Compound & Symmetry & Method & Result \\
\hline
K$_3$ThU$_2$O$_9$ & #156 & r2SCAN+U & minimum uranium–oxygen bond distance d$_{min}$ 2.06 Å; minimum thorium–oxygen bond distance d$_{min}$ 2.27 Å; minimum potassium–oxygen bond distance d$_{min}$ 3.05 Å \\
Rb3KAs2O5 & Cm & r2SCAN shifted to the HSE06 gap & refractive index for 589 nm light polarised at an angle of 28° to the a-axis 1.70; real part of the refractive index for E ∥ b at 589 nm 1.76; principal refractive index at 589 nm (axis inclined 38° to c) 1.78 \\
BaLaCuRuO$_6$ & #1 & r2SCAN shifted to the HSE06 gap & theoretical absorption threshold measured from the band-gap energy 0.06 eV; photon energy hν at the 10 per micron onset of direct absorption 2.73 eV; optical absorption coefficient for vertical transitions at a wavelength of 589 nm 0.00 per μm; limiting efficiency of a 0.5-micrometre-thick solar cell based on the direct absorption spectrum 11.1 % \\
Mg$_{12}$In$_6$Al & #148 & r2SCAN meta-GGA & elastic constant C$_{15}$ 1.7 GPa \\
Y$_5$Zn$_2$Al & #140 & r2SCAN meta-GGA & average net Bader charge per Y atom 1.30 e; average net Bader charge per Zn atom -1.96 e; average net Bader charge per Al atom -2.47 e \\
YPt$_2$Sn & #11 & r2SCAN meta-GGA & Fermi-level DOS including spin-orbit effects 0.37 per eV per atom \\
YIr4Ge6 & I-42m & r2SCAN meta-GGA & abs. cross section per particle volume (small sphere in water, 400–700 nm) 7.6 μm²/μm³; abs. cross section per particle volume (small sphere in water, 700–1350 nm) 4.9 μm²/μm³ \\
V$_6$CoAs & #200 & r2SCAN meta-GGA & lightness (L*) 84; CIE a* -1; colour coordinate b* 2; chroma (C*$_{ab}$) 2 \\
VSe & #194 & r2SCAN meta-GGA & density of states effective mass for electrons 5.5 m₀; electron effective density of states (Nc) at 300 K 3.3e+20 cm⁻³; energy of the next same-spin conduction band above the lowest conduction band 0.00 eV; effective mass (holes) 2.7 m₀; density of states effective mass of holes 5.2 m₀; effective density of states in the valence band at 300 K 2.9e+20 cm⁻³ \\
Zr$_6$Ge$_2$B & #189 & r2SCAN meta-GGA & ε″ (interband, 3 eV) 13; ε″ (interband, 5 eV) 10 \\
NaSbF$_6$ & #225 & r2SCAN+SOC & Δ$_{SO}$ 0.033 eV; valence-band spin-splitting energy 0.00 meV; k-linear spin-splitting coefficient of the valence band 0.00 eV Å; spin splitting of the conduction band 0.00 meV; linear spin-splitting coefficient of the conduction band 0.00 eV Å \\
KSiSe$_3$ & #2 & r2SCAN+rVV10 shifted to the HSE06 gap & theoretical absorption threshold measured from the band-gap energy 0.16 eV; photon energy hν at the 10 per micron onset of direct absorption 2.58 eV; optical absorption coefficient for vertical transitions at a wavelength of 589 nm 0.00 per μm; limiting efficiency of a 0.5-micrometre-thick solar cell based on the direct absorption spectrum 11.5 % \\